Relaxed structures from a DFT study of Zn on Si's site at the Lomer edge dislocation in Si (Fd-3m)

They can include metastable forms and reference structures, such as a clean host or a free molecule. Learned potentials proposed many of the starting structures, and made any amorphous part.

The defect in the dipole's cell (Si559Zn, charge -1, net moment 1 μB), relaxed in r2SCAN:
560
Lattice="19.118 -19.3038 -1.9265 19.1181 19.3038 1.9234 0 0 15.3992" pbc="T T T"
Si 19.199 -17.248 -0.001
Si 21.216 -15.866 -0.002
Si 17.389 -15.841 -0.002
Si 15.895 -11.677 -0.001
Si 19.629 -11.737 -0.002
Si 23.47 -11.731 -0.002
Si 12.127 -11.554 -0.001
Si 25.451 -10.367 -0.002
Si 10.192 -10.294 -0.001
Si 14.051 -10.29 -0.001
Si 17.784 -10.315 -0.001
Si 21.553 -10.342 -0.002
Si 8.277 -6.473 -0.001
Si 12.122 -6.467 -0.001
Si 15.839 -6.293 -0.001
Si 19.54 -6.182 -0.002
Si 23.402 -6.159 -0.003
Si 27.358 -6.039 -0.002
Si 31.278 -6.034 -0.002
Si 10.197 -5.238 -0.001
Si 6.493 -5.024 -0.001
Si 13.905 -5.016 -0.001
Si 17.593 -4.793 -0.002
Si 21.403 -4.792 -0.002
Si 25.303 -4.742 -0.002
Si 33.341 -4.74 -0.002
Si 29.319 -4.571 -0.002
Si 9.006 -1.245 -0.001
Si 11.387 -1.242 0
Si 5.413 -0.765 0
Si 1.542 -0.709 0
Si 14.98 -0.749 -0.001
Si 22.748 -0.725 -0.002
Si 35.905 -0.665 -0.003
Si 18.831 -0.644 -0.006
Si 26.685 -0.549 -0.002
Si 31.963 -0.542 -0.002
Si 18.85 -18.592 1.924
Si 17.579 -14.484 1.923
Si 21.395 -14.494 1.923
Si 19.531 -13.105 1.923
Si 23.397 -13.134 1.923
Si 15.827 -12.99 1.924
Si 10.196 -9.012 1.923
Si 14.055 -9.003 1.922
Si 17.787 -8.977 1.923
Si 21.554 -8.95 1.922
Si 25.452 -8.931 1.923
Si 29.316 -8.928 1.923
Si 8.262 -7.75 1.923
Si 12.128 -7.745 1.923
Si 15.899 -7.613 1.921
Si 19.631 -7.554 1.921
Si 23.473 -7.564 1.922
Si 27.382 -7.485 1.923
Si 10.199 -3.991 1.924
Si 6.587 -3.722 1.925
Si 13.816 -3.712 1.923
Si 17.415 -3.426 1.917
Si 21.235 -3.413 1.919
Si 25.187 -3.36 1.937
Si 33.467 -3.34 1.923
Si 29.318 -3.11 1.925
Si 8.509 -2.478 1.924
Si 11.888 -2.476 1.924
Si 4.989 -2.099 1.925
Si 15.413 -2.086 1.92
Si 19.225 -2 1.902
Si 23.11 -2.036 1.916
Si 35.572 -2.02 1.922
Si 27.072 -1.9 1.923
Si 31.571 -1.894 1.923
Si 7.94 1.896 1.925
Si 12.447 1.899 1.925
Si 3.939 2.022 1.925
Si 16.448 2.038 1.928
Si 20.234 2.008 1.926
Si 24.084 2.075 1.908
Si 34.52 2.102 1.922
Si 27.616 2.476 1.919
Si 31.001 2.483 1.925
Si 10.195 3.111 1.926
Si 6.045 3.343 1.924
Si 14.341 3.346 1.927
Si 18.294 3.447 1.948
Si 22.067 3.406 1.92
Si 25.681 3.704 1.92
Si 32.923 3.726 1.924
Si 29.306 3.991 1.922
Si 8.259 7.485 1.924
Si 12.133 7.484 1.925
Si 16.037 7.569 1.924
Si 19.879 7.554 1.922
Si 23.608 7.609 1.919
Si 27.378 7.743 1.921
Si 10.198 8.926 1.925
Si 14.06 8.935 1.924
Si 17.958 8.952 1.924
Si 21.723 8.977 1.923
Si 25.451 9.001 1.921
Si 23.684 12.992 1.923
Si 16.114 13.136 1.924
Si 19.979 13.107 1.924
Si 18.116 14.497 1.924
Si 21.931 14.486 1.924
Si 19.199 -17.248 3.848
Si 21.216 -15.866 3.848
Si 17.39 -15.841 3.848
Si 15.896 -11.676 3.849
Si 19.629 -11.737 3.848
Si 23.47 -11.731 3.847
Si 12.128 -11.554 3.848
Si 25.451 -10.367 3.847
Si 10.193 -10.293 3.848
Si 14.052 -10.289 3.847
Si 17.785 -10.314 3.848
Si 21.552 -10.342 3.847
Si 8.276 -6.475 3.849
Si 12.12 -6.469 3.848
Si 15.835 -6.298 3.844
Si 19.537 -6.187 3.847
Si 23.4 -6.161 3.847
Si 31.278 -6.034 3.848
Si 10.196 -5.239 3.849
Si 6.493 -5.024 3.849
Si 13.903 -5.018 3.847
Si 17.589 -4.801 3.841
Si 21.398 -4.794 3.84
Si 33.341 -4.739 3.848
Si 29.319 -4.573 3.848
Si 9.007 -1.244 3.849
Si 11.389 -1.244 3.85
Si 5.413 -0.766 3.85
Si 14.983 -0.759 3.848
Si 1.542 -0.709 3.85
Si 22.72 -0.67 3.834
Si 35.904 -0.665 3.847
Si 26.666 -0.546 3.845
Si 31.962 -0.542 3.847
Si 7.548 0.544 3.849
Si 12.845 0.547 3.849
Si 3.606 0.668 3.85
Si 16.791 0.675 3.846
Si 24.527 0.763 3.843
Si 34.097 0.768 3.847
Si 28.12 1.246 3.846
Si 30.502 1.246 3.847
Si 10.195 4.574 3.85
Si 6.171 4.742 3.849
Si 21.925 4.797 3.833
Si 25.603 5.015 3.842
Si 33.017 5.027 3.848
Si 29.311 5.239 3.846
Si 8.233 6.037 3.85
Si 19.978 6.187 3.849
Si 23.673 6.3 3.847
Si 27.386 6.467 3.846
Si 31.232 6.474 3.847
Si 17.958 10.345 3.849
Si 21.726 10.316 3.847
Si 25.457 10.289 3.845
Si 14.06 10.371 3.849
Si 16.041 11.733 3.849
Si 19.882 11.739 3.849
Si 23.615 11.678 3.847
Si 12.135 11.822 3.849
Si 22.121 15.843 3.849
Si 18.295 15.868 3.849
Si 20.312 17.25 3.848
Si 27.361 -6.044 3.854
Si 25.307 -4.752 3.854
Si 18.861 -0.698 3.852
Si 20.659 0.741 3.86
Si 14.217 4.745 3.851
Si 18.097 4.82 3.856
Si 12.157 6.037 3.851
Si 16.105 6.179 3.858
Si 18.85 -18.592 5.774
Si 17.579 -14.484 5.773
Si 21.395 -14.494 5.773
Si 19.531 -13.105 5.773
Si 23.397 -13.134 5.772
Si 15.826 -12.99 5.773
Si 10.195 -9.012 5.774
Si 14.054 -9.004 5.772
Si 17.786 -8.978 5.772
Si 21.553 -8.952 5.772
Si 25.45 -8.932 5.773
Si 29.317 -8.929 5.775
Si 8.263 -7.749 5.775
Si 12.127 -7.745 5.773
Si 15.898 -7.615 5.77
Si 19.63 -7.556 5.771
Si 23.471 -7.565 5.771
Si 27.383 -7.487 5.776
Si 10.196 -3.993 5.774
Si 6.586 -3.722 5.774
Si 13.81 -3.72 5.774
Si 17.394 -3.457 5.772
Si 21.219 -3.432 5.771
Si 25.165 -3.342 5.771
Si 33.464 -3.34 5.773
Si 29.313 -3.109 5.773
Si 8.508 -2.477 5.774
Si 11.885 -2.479 5.774
Si 4.989 -2.099 5.775
Si 15.406 -2.095 5.772
Si 19.201 -2.049 5.771
Si 23.058 -2.014 5.765
Si 35.571 -2.02 5.772
Si 27.059 -1.893 5.772
Si 31.569 -1.893 5.772
Si 7.941 1.896 5.774
Si 12.453 1.896 5.774
Si 3.939 2.022 5.775
Si 16.455 2.023 5.773
Si 20.309 2.049 5.788
Si 24.103 2.095 5.77
Si 34.521 2.102 5.772
Si 27.623 2.48 5.771
Si 31.001 2.479 5.772
Si 10.197 3.111 5.774
Si 6.046 3.343 5.774
Si 14.348 3.344 5.774
Si 18.294 3.441 5.775
Si 22.115 3.46 5.772
Si 25.698 3.721 5.772
Si 32.923 3.724 5.772
Si 29.312 3.994 5.772
Si 8.259 7.485 5.774
Si 12.132 7.485 5.775
Si 16.033 7.578 5.778
Si 19.882 7.559 5.772
Si 23.613 7.618 5.77
Si 27.38 7.744 5.771
Si 10.197 8.927 5.775
Si 14.057 8.941 5.777
Si 17.959 8.955 5.775
Si 21.725 8.982 5.773
Si 25.456 9.007 5.772
Si 23.684 12.992 5.773
Si 16.114 13.137 5.774
Si 19.979 13.107 5.773
Si 18.116 14.497 5.774
Si 21.931 14.486 5.773
Si 19.199 -17.248 7.698
Si 21.216 -15.866 7.698
Si 17.39 -15.841 7.698
Si 15.895 -11.676 7.698
Si 19.629 -11.737 7.698
Si 23.47 -11.732 7.697
Si 12.128 -11.553 7.699
Si 25.45 -10.368 7.697
Si 10.194 -10.292 7.7
Si 14.052 -10.288 7.698
Si 17.784 -10.314 7.698
Si 21.552 -10.343 7.697
Si 8.275 -6.475 7.701
Si 12.117 -6.471 7.699
Si 15.829 -6.308 7.698
Si 19.534 -6.19 7.698
Si 23.399 -6.164 7.697
Si 27.353 -6.035 7.697
Si 31.276 -6.033 7.698
Si 10.195 -5.239 7.7
Si 6.493 -5.024 7.7
Si 13.9 -5.021 7.699
Si 17.58 -4.813 7.698
Si 21.398 -4.802 7.697
Si 25.291 -4.737 7.697
Si 33.339 -4.739 7.698
Si 29.315 -4.57 7.698
Si 9.007 -1.244 7.699
Si 11.389 -1.245 7.699
Si 5.413 -0.766 7.7
Si 14.983 -0.764 7.698
Si 1.541 -0.709 7.7
Si 18.856 -0.708 7.697
Si 22.725 -0.67 7.698
Si 35.904 -0.665 7.697
Si 26.664 -0.544 7.698
Si 31.961 -0.542 7.697
Si 7.548 0.544 7.699
Si 12.846 0.545 7.699
Si 3.606 0.668 7.7
Si 16.79 0.671 7.698
Si 20.664 0.714 7.699
Si 24.529 0.767 7.698
Si 34.096 0.768 7.697
Si 28.12 1.247 7.697
Si 30.502 1.247 7.698
Si 10.196 4.573 7.699
Si 6.171 4.742 7.699
Si 14.221 4.741 7.699
Si 18.111 4.809 7.699
Si 21.932 4.814 7.699
Si 25.608 5.021 7.698
Si 33.017 5.026 7.697
Si 29.314 5.24 7.697
Si 8.234 6.036 7.699
Si 12.159 6.035 7.699
Si 16.111 6.172 7.7
Si 19.979 6.194 7.699
Si 23.681 6.31 7.699
Si 27.39 6.472 7.698
Si 31.234 6.476 7.697
Si 17.959 10.346 7.7
Si 21.727 10.318 7.699
Si 25.458 10.29 7.698
Si 14.057 10.376 7.7
Si 16.041 11.734 7.7
Si 19.882 11.74 7.699
Si 23.615 11.679 7.698
Si 12.133 11.824 7.7
Si 22.12 15.843 7.699
Si 18.294 15.868 7.699
Si 20.311 17.25 7.698
Si 18.85 -18.592 9.623
Si 17.579 -14.484 9.623
Si 21.395 -14.494 9.623
Si 19.531 -13.105 9.623
Si 23.397 -13.134 9.622
Si 15.827 -12.989 9.623
Si 10.196 -9.012 9.626
Si 14.054 -9.005 9.626
Si 17.786 -8.979 9.624
Si 21.553 -8.952 9.622
Si 25.451 -8.932 9.622
Si 29.317 -8.93 9.62
Si 8.262 -7.75 9.626
Si 12.128 -7.745 9.625
Si 15.898 -7.616 9.627
Si 19.63 -7.557 9.624
Si 23.471 -7.565 9.623
Si 27.383 -7.488 9.618
Si 10.197 -3.992 9.624
Si 6.587 -3.722 9.624
Si 13.81 -3.719 9.624
Si 17.394 -3.457 9.623
Si 21.219 -3.432 9.623
Si 25.165 -3.343 9.624
Si 33.464 -3.341 9.623
Si 29.313 -3.109 9.623
Si 8.508 -2.477 9.624
Si 11.886 -2.478 9.625
Si 4.989 -2.099 9.625
Si 15.406 -2.095 9.624
Si 19.201 -2.049 9.623
Si 23.059 -2.015 9.63
Si 35.571 -2.02 9.622
Si 27.059 -1.893 9.623
Si 31.569 -1.893 9.623
Si 7.941 1.896 9.624
Si 12.453 1.896 9.624
Si 3.939 2.022 9.624
Si 16.455 2.023 9.623
Si 20.309 2.049 9.61
Si 24.103 2.095 9.627
Si 34.521 2.102 9.622
Si 27.623 2.48 9.623
Si 31.001 2.479 9.623
Si 10.197 3.111 9.624
Si 6.045 3.343 9.624
Si 14.348 3.344 9.624
Si 18.294 3.441 9.623
Si 22.115 3.459 9.626
Si 25.698 3.721 9.624
Si 32.923 3.724 9.622
Si 29.312 3.994 9.623
Si 8.258 7.484 9.624
Si 12.134 7.483 9.623
Si 16.034 7.577 9.621
Si 19.882 7.558 9.626
Si 23.613 7.617 9.628
Si 27.38 7.744 9.625
Si 10.199 8.924 9.623
Si 14.057 8.94 9.621
Si 17.959 8.955 9.624
Si 21.725 8.981 9.624
Si 25.456 9.007 9.625
Si 23.683 12.992 9.624
Si 16.113 13.137 9.625
Si 19.979 13.107 9.624
Si 18.115 14.497 9.624
Si 21.931 14.486 9.624
Si 19.199 -17.248 11.548
Si 21.216 -15.866 11.548
Si 17.389 -15.841 11.548
Si 15.895 -11.677 11.549
Si 19.629 -11.737 11.548
Si 23.47 -11.731 11.547
Si 12.127 -11.554 11.55
Si 25.451 -10.367 11.547
Si 17.784 -10.315 11.549
Si 21.553 -10.343 11.548
Si 12.12 -6.469 11.55
Si 19.537 -6.187 11.548
Si 23.401 -6.161 11.547
Si 27.361 -6.044 11.541
Si 31.279 -6.035 11.546
Si 10.197 -5.238 11.55
Si 6.493 -5.024 11.549
Si 25.307 -4.752 11.54
Si 33.341 -4.74 11.548
Si 29.319 -4.574 11.546
Si 9.007 -1.244 11.549
Si 11.389 -1.243 11.549
Si 5.413 -0.765 11.55
Si 14.984 -0.759 11.548
Si 1.542 -0.709 11.55
Si 18.861 -0.699 11.541
Si 35.904 -0.665 11.547
Si 31.962 -0.542 11.547
Si 7.548 0.545 11.549
Si 12.845 0.547 11.549
Si 3.606 0.668 11.55
Si 20.659 0.739 11.538
Si 34.096 0.768 11.547
Si 28.12 1.246 11.548
Si 30.502 1.246 11.548
Si 10.195 4.573 11.548
Si 6.17 4.742 11.549
Si 14.217 4.744 11.547
Si 18.097 4.819 11.542
Si 33.017 5.027 11.546
Si 29.311 5.24 11.548
Si 8.233 6.036 11.548
Si 12.157 6.036 11.548
Si 16.105 6.178 11.542
Si 19.978 6.187 11.549
Si 27.386 6.468 11.549
Si 31.233 6.475 11.547
Si 14.06 10.37 11.549
Si 16.041 11.733 11.549
Si 19.882 11.739 11.549
Si 23.614 11.678 11.549
Si 12.135 11.821 11.548
Si 22.12 15.843 11.549
Si 18.293 15.868 11.549
Si 20.311 17.251 11.548
Si 10.192 -10.293 11.55
Si 14.051 -10.289 11.55
Si 8.276 -6.473 11.55
Si 15.835 -6.299 11.553
Si 13.903 -5.018 11.551
Si 17.589 -4.802 11.554
Si 21.398 -4.795 11.554
Si 22.721 -0.671 11.562
Si 26.666 -0.546 11.55
Si 16.791 0.675 11.55
Si 24.527 0.763 11.553
Si 21.925 4.794 11.566
Si 25.603 5.015 11.554
Si 23.672 6.298 11.552
Si 17.958 10.345 11.55
Si 21.726 10.316 11.55
Si 25.457 10.289 11.551
Si 18.851 -18.592 13.473
Si 17.579 -14.484 13.473
Si 21.395 -14.494 13.473
Si 19.531 -13.105 13.473
Si 23.397 -13.134 13.472
Si 15.825 -12.99 13.474
Si 10.196 -9.011 13.474
Si 14.055 -9.003 13.475
Si 17.787 -8.977 13.474
Si 21.554 -8.95 13.472
Si 25.452 -8.932 13.472
Si 29.317 -8.928 13.472
Si 8.262 -7.75 13.474
Si 12.128 -7.745 13.474
Si 15.899 -7.613 13.476
Si 19.631 -7.554 13.474
Si 23.473 -7.564 13.473
Si 27.383 -7.485 13.471
Si 10.2 -3.991 13.474
Si 6.587 -3.722 13.474
Si 13.816 -3.712 13.474
Si 17.414 -3.428 13.477
Si 21.235 -3.414 13.475
Si 25.187 -3.361 13.458
Si 33.467 -3.341 13.472
Si 29.319 -3.111 13.47
Si 8.509 -2.478 13.473
Si 11.888 -2.476 13.475
Si 4.989 -2.099 13.475
Si 15.413 -2.086 13.477
Si 19.224 -2.003 13.49
Si 23.11 -2.037 13.48
Si 35.572 -2.02 13.472
Si 27.072 -1.9 13.472
Si 31.571 -1.895 13.472
Si 7.94 1.896 13.474
Si 12.447 1.899 13.473
Si 3.939 2.022 13.474
Si 16.447 2.038 13.469
Si 20.232 2.004 13.473
Si 24.085 2.075 13.489
Si 34.52 2.102 13.472
Si 27.617 2.476 13.475
Si 31.001 2.483 13.471
Si 10.194 3.111 13.473
Si 6.045 3.343 13.474
Si 14.341 3.346 13.472
Si 18.294 3.447 13.451
Si 22.066 3.402 13.481
Si 25.681 3.704 13.475
Si 32.923 3.726 13.47
Si 29.306 3.991 13.472
Si 8.259 7.484 13.474
Si 12.133 7.483 13.474
Si 16.037 7.569 13.475
Si 19.88 7.553 13.476
Si 23.608 7.609 13.478
Si 27.379 7.743 13.474
Si 10.198 8.926 13.473
Si 14.06 8.935 13.474
Si 17.959 8.952 13.474
Si 21.723 8.977 13.474
Si 25.451 9.001 13.475
Si 23.684 12.992 13.473
Si 16.114 13.136 13.474
Si 19.979 13.107 13.474
Si 18.116 14.497 13.474
Si 21.931 14.486 13.473
Si 7.548 0.545 15.399
Si 12.839 0.551 15.399
Si 3.606 0.668 15.399
Si 16.782 0.691 15.397
Zn 20.806 0.719 15.402
Si 24.54 0.719 15.398
Si 34.097 0.767 15.396
Si 28.133 1.241 15.397
Si 30.511 1.251 15.397
Si 10.195 4.573 15.399
Si 6.171 4.742 15.399
Si 14.219 4.742 15.399
Si 18.11 4.793 15.399
Si 21.91 4.777 15.399
Si 25.6 5.012 15.397
Si 33.016 5.026 15.397
Si 29.309 5.238 15.397
Si 8.234 6.036 15.399
Si 12.158 6.036 15.399
Si 16.116 6.163 15.399
Si 19.974 6.181 15.399
Si 23.661 6.283 15.398
Si 27.383 6.465 15.397
Si 31.23 6.473 15.397
Si 17.958 10.344 15.399
Si 21.725 10.315 15.398
Si 25.457 10.289 15.398
Si 14.06 10.37 15.399
Si 16.042 11.733 15.399
Si 19.882 11.738 15.398
Si 23.614 11.678 15.398
Si 12.135 11.821 15.399
Si 22.12 15.843 15.398
Si 18.294 15.868 15.399
Si 20.311 17.25 15.398
